compound & case & functional & remark & change in adsorption energy relative to the clean surface (positive = weaker binding) [eV] \\
\hline
Ru(Me-amd)2(CO)2 adsorbed on Ru(0001) precovered with 13.2 Al per nm² & 1.59 nm² cell, Me-amd: N,N'-dimethylacetamidinate & rev-vdW-DF2 & this method missed its lab check on clean surfaces; the search may have missed a lower arrangement of the layer; the clean surface was searched harder than the layer; it binds differently on the clean surface & 2.89 \\
NiCp(NO) adsorbed on Ni-terminated δ-Ni2Si(100) (axes b < a < c) precovered with 5.7 CH3 per nm² & in-plane cell area 1.05 nm² & r2SCAN+rVV10//rev-vdW-DF2 & the same calculation in rev-vdW-DF2 missed its lab check on clean surfaces; the layer rearranges into a higher form than its reference, and a lower one may exist; an adsorbate's ring lies on the surface, and has nearly left its metal; it binds differently on the clean surface & 1.51 \\
HCOOH adsorbed on the Rh(111) surface precovered with 3.0 × 10^14 CH2CHCH2/cm² & in-plane cell area 1.01 nm² & rev-vdW-DF2 & this method missed its lab check on clean surfaces; an adsorbed state may be short-lived & 0.12 \\
Ni(CH2CHCH2)Cp adsorbed on Ni/Si-terminated NiSi(111) precovered with 2.6 Si per nm² & in-plane cell area 1.16 nm² & rev-vdW-DF2 & this method missed its lab check on clean surfaces; it binds differently on the clean surface & 0.06 \\
MoO2F2 adsorbed on the Mo(110) surface precovered with 10.7 × 10^14 NH/cm² & in-plane cell area 1.12 nm² & optB88-vdW//rev-vdW-DF2 & the same calculation in rev-vdW-DF2 missed its lab check on clean surfaces; the layer rearranges into a higher form than its reference, and a lower one may exist; it may split as it lands & 1.34 \\
AlCl3 adsorbed on Al-terminated RuAl(100) precovered with 11.2 CO per nm² & 1.07 nm² cell & r2SCAN+rVV10//rev-vdW-DF2 & the same calculation in rev-vdW-DF2 missed its lab check on clean surfaces; it may split as it lands; it binds differently on the clean surface & 2.32 \\
RhCl(CO)2 adsorbed on Si-terminated MnP-type RhSi(011) (axes b < a < c) precovered with 7.6 I per nm² & 1.58 nm² cell & RPBE//rev-vdW-DF2 & the same calculation in rev-vdW-DF2 missed its lab check on clean surfaces; it may split as it lands; it binds differently on the clean surface & 1.67 \\
SiH3SiH2SiH2 on Si-terminated Mo3Si(110) with 14.8 F atoms per nm² preadsorbed & in-plane cell area 1.35 nm² & r2SCAN+rVV10//rev-vdW-DF2 & the same calculation in rev-vdW-DF2 missed its lab check on clean surfaces; the surface itself rearranges; the layer rearranges into a lower form than its reference; an adsorbate has partly split; the layer has a lower arrangement that the search missed; may include a further rebuilding of the surface & 1.59 \\
SiH2Cl2 adsorbed on Si-terminated IrSi(011) (axes b < a < c) precovered with 2.5 CH2CHCH2 per nm² & 1.57 nm² cell & rev-vdW-DF2 & this method missed its lab check on clean surfaces; an adsorbed state may be short-lived & 0.07 \\
IrCl(CO)3 adsorbed on the Ir(111) surface precovered with 5.8 × 10^14 CH3/cm² & in-plane cell area 1.03 nm² & rev-vdW-DF2 & this method missed its lab check on clean surfaces; an adsorbed state may be short-lived; it may split as it lands & 1.04 \\
Si2H6 on Co/Si-terminated CoSi(100) + 1.3 iPr-amd/nm² precoverage & 1.56 nm² cell, iPr-amd: N,N'-diisopropylacetamidinate & r2SCAN+rVV10//rev-vdW-DF2 & the same calculation in rev-vdW-DF2 missed its lab check on clean surfaces; it may split as it lands; an adsorbed state may be short-lived; the slab's lower magnetic state isn't used; the clean surface's cell may differ in width & 0.12 \\
Ni(iPr-amd)2 adsorbed on Al/Ni-terminated NiAl(110) precovered with 2.4 CH3 per nm² & 1.64 nm² cell, iPr-amd: N,N'-diisopropylacetamidinate & rev-vdW-DF2 & this method missed its lab check on clean surfaces; it binds differently on the clean surface & -0.36 \\
SiHCl3 on the CH3-modified NbSi2(10-12) slab (silicon termination, initial CH3 surface density 7.8 per nm²) & in-plane cell area 1.53 nm² & RPBE//rev-vdW-DF2 & the same calculation in rev-vdW-DF2 missed its lab check on clean surfaces; the surface itself rearranges; an adsorbed state may be short-lived; may include a further rebuilding of the surface & -0.02 \\
SiH2Cl2 on CoSi2(111), Si termination, precovered with 3.4 (EtCp) per nm² & in-plane cell area 1.49 nm² & r2SCAN+rVV10//rev-vdW-DF2 & the same calculation in rev-vdW-DF2 missed its lab check on clean surfaces; the layer has a lower arrangement that the search missed; the clean surface's cell may differ in width & -0.05 \\
MoCl4 adsorbed on Si-terminated tetragonal MoSi2(112) precovered with 5.6 I per nm² & 1.24 nm² cell & optB88-vdW//rev-vdW-DF2 & the same calculation in rev-vdW-DF2 missed its lab check on clean surfaces; the surface itself rearranges; the layer rearranges into a higher form than its reference, and a lower one may exist; it may split as it lands; the search may have missed a lower arrangement of the layer & 2.11 \\
Pt(CH3)2(CO)2 adsorbed on Si-terminated PtSi(011) (axes b < a < c) precovered with 3.8 N(CH3)2 per nm² & in-plane cell area 1.58 nm² & rev-vdW-DF2 & this method missed its lab check on clean surfaces; it may split as it lands & 0.61 \\